Computed values

When the aqueous cleavage of the Si-Si bond of Si(OH)-Si at a corner of a ten-atom cage cut from silicon and capped with H, as on a (111) face (a cluster model of silicon) by HF with H3O⁺ (3 additional explicit water molecules, 1 M preassociated etchant, alternative associative pathway, not the lowest path found) is calculated with LC-ωPBE-D3(BJ)/SMD//B3LYP-D4 (remark: this method missed its lab check), the effective activation Gibbs energy at 25 °C (maximum rise above the lowest preceding minimum, reactants included) is 133.1 kJ mol⁻¹. When one Cl atom replacing one O atom in amorphous Ga-Zn oxide (Ga:Zn atomic ratio 5:1) is calculated with r²SCAN (remark: a learned potential made the glass; not checked against measurements; the sites that gave a value needn't be typical), the standard deviation σ of the site-resolved reaction energies for filling oxygen vacancies of charge +2 from ½Cl2 to give defects of charge +1 with the Fermi level at the bottom of the conduction band is 0.66 eV. When Co on Si's site in zinc-blende SiGe in F-43m (an ordered alloy, charge 0, spin 1/2, about C3v symmetry, nucleus: Ge with 1 Co at 2.35 Å and 3 Si at 2.40 Å, 2.35 Å from the atom with the most spin) is calculated with HSE06 (remark: may be spin-contaminated), the Voronoi spin population of the atom is 0.039 electrons, the site-projected net spin of s character (PAW sphere) is 0.007 electrons, the net p-electron spin within the atom's projector augmented-wave sphere is 0.001 electrons and the d contribution to the site's PAW-sphere spin magnetisation is -0.001 electrons. We ran HSE06 on Ni on Ti's site in rutile TiO2 in P42/mnm (charge +2, spin 1, about Cs symmetry, nucleus: Ni with 6 O at 1.85 to 1.87 Å, part of the defect, 1.86 Å from the atom with the most spin) (remark: transition-metal guests' couplings missed their lab check; a lower, rearranged state exists; the ground state is unsure; much of the isotropic part may be the PAW potential's error; the orbital term is left out, and may be large) and found that its A_iso(⁶¹Ni) is 18.0 MHz. We ran LDA on cadmium-doped zinc blende ZnS, 4.17 at.% on the cation sublattice (zero pressure, one Zn46Cd2S48 SQS) (remark: not checked against measurements) and found that its unit-cell edge length a is 5.316 Å. We ran rev-vdW-DF2 on the band of the C-N stretch of N bonded to C and Mo (mixed with the Mo-N stretch of N bonded to C and Mo; the 3rd highest in wavenumber of 3 such; 2 modes per cell) at the reacting site after the step Si-H* + Mo(NtBu)2(NMe2)2 → Si-Mo(NtBu)2(NMe2)* + HNMe2 on dimerized Si(100) slab (2×1 reconstruction, one terminal H per dimer atom) (1.2 nm² surface cell) (remark: not checked against measurements; the product may have lower forms) and found that its infrared band strength per cell for out-of-plane polarisation is 0.0 km/mol. When AlI3 adsorbed on Al/Ni-terminated NiAl(110) precovered with 2.4 dmap per nm² (1.64 nm² cell, dmap: 1-dimethylamino-2-propoxide) is calculated with optB88-vdW//rev-vdW-DF2 (remark: the same calculation in rev-vdW-DF2 missed its lab check on clean surfaces; it may split as it lands; the layer has a lower arrangement that the search missed; the clean surface's cell may differ in width), the coverage-induced change in adsorption energy from the clean surface (positive if weaker) is 0.34 eV. We ran optB88-vdW//rev-vdW-DF2 on the reaction Ru(EtCp)2* + H* → Ru(EtCp)* + EtCpH* on Ru(10-11) (EtCpH: 1-ethylcyclopentadiene) (remark: the same calculation in rev-vdW-DF2 missed its lab check; the path may rise further; only an estimate, as no saddle converged) and found that its activation energy Ea (reference: reactants adsorbed separately) is 1.55 eV.